Computed values

Within r2SCAN+U, trigonal CoSnTeO₆ (P3̄1c) is found to have an rms displacement of Co along c at 298 K of 0.083 Å, a root mean square atomic displacement (Co, ⊥ c, 298 K) of 0.075 Å, an rms displacement of Sn along c at 298 K of 0.080 Å, a root mean square atomic displacement (Sn, ⊥ c, 298 K) of 0.056 Å, an rms displacement of Te along c at 298 K of 0.063 Å and a root mean square atomic displacement (Te, ⊥ c, 298 K) of 0.053 Å.
Within r2SCAN+rVV10, orthorhombic Na₂S·5H₂O (Cmcm) is found to have an rms displacement u_rms of Na along [100] at T = 298 K of 0.143 Å, a √⟨u_b²⟩ of Na at 298 K of 0.147 Å, an rms displacement of Na along c at 298 K of 0.145 Å, an rms displacement u_rms of O along [100] at T = 298 K of 0.151 Å, a √⟨u_b²⟩ of O at 298 K of 0.166 Å and an rms displacement of O along c at 298 K of 0.143 Å.
Within r2SCAN+rVV10, orthorhombic Cs₂ZrSe₃ (Cmcm) is found to have an rms displacement u_rms of Se along [100] at T = 298 K of 0.218 Å, a √⟨u_b²⟩ of Se at 298 K of 0.174 Å and an rms displacement of Se along c at 298 K of 0.150 Å.
Within r2SCAN+U, Ba2CoRuO6 (C2/m) is found to have an rms displacement u_rms of Ru along [100] at T = 298 K of 0.058 Å, a √⟨u_b²⟩ of Ru at 298 K of 0.059 Å, an rms displacement of Ru along c at 298 K of 0.058 Å, an rms displacement u_rms of O along [100] at T = 298 K of 0.083 Å, a √⟨u_b²⟩ of O at 298 K of 0.085 Å and an rms displacement of O along c at 298 K of 0.085 Å.
Within r²SCAN, trigonal Zn₄Ta₂O₉ (P3̄c1) is found to have an rms displacement of Zn along c at 298 K of 0.104 Å, a root mean square atomic displacement (Zn, ⊥ c, 298 K) of 0.079 Å, an rms displacement of Ta along c at 298 K of 0.060 Å, a root mean square atomic displacement (Ta, ⊥ c, 298 K) of 0.065 Å, an rms displacement of O along c at 298 K of 0.088 Å and a root mean square atomic displacement (O, ⊥ c, 298 K) of 0.078 Å.
orthorhombic BaSrZnP₂ (Cmc2₁) was studied in r2SCAN+rVV10, where its rms displacement u_rms of Ba along [100] at T = 298 K equals 0.098 Å, its √⟨u_b²⟩ of Ba at 298 K equals 0.099 Å, its rms displacement of Ba along c at 298 K equals 0.121 Å, its rms displacement u_rms of Sr along [100] at T = 298 K equals 0.090 Å, its √⟨u_b²⟩ of Sr at 298 K equals 0.104 Å and its rms displacement of Sr along c at 298 K equals 0.089 Å.
Within r2SCAN+rVV10, rhombohedral ScBr₃ (R3̄) is found to have an rms displacement of Sc along c at 298 K of 0.144 Å, a root mean square atomic displacement (Sc, ⊥ c, 298 K) of 0.125 Å, an rms displacement of Br along c at 298 K of 0.148 Å and a root mean square atomic displacement (Br, ⊥ c, 298 K) of 0.146 Å.
orthorhombic LaS₂ was studied in r²SCAN, where its rms displacement u_rms of La along [100] at T = 298 K equals 0.080 Å, its √⟨u_b²⟩ of La at 298 K equals 0.085 Å, its rms displacement of La along c at 298 K equals 0.083 Å, its rms displacement u_rms of S along [100] at T = 298 K equals 0.091 Å, its √⟨u_b²⟩ of S at 298 K equals 0.088 Å and its rms displacement of S along c at 298 K equals 0.095 Å.